Simulation summary

crystal; case; functional; remark; smallest-magnitude principal value of the ¹¹B hyperfine tensor [MHz]; middle ¹¹B hyperfine tensor eigenvalue (ordered by magnitude) [MHz]; ¹¹B hyperfine tensor eigenvalue of largest magnitude [MHz]; part of the ¹¹B hyperfine constant a_iso due to core-electron spin polarization [MHz]
h-boron nitride; complex formed by a C substitutional on B and a C substitutional on N, at the measured lattice, charge +1, spin 1/2, about C2v symmetry, nucleus: B with 3 N at 1.43 to 1.51 Å, 2.85 Å from the atom with the most spin, mean of 2 alike; hybrid DFT (HSE06); in a test radical the isotropic part was over 25% off the all-electron value; -2.39; -3.00; -3.76; -0.46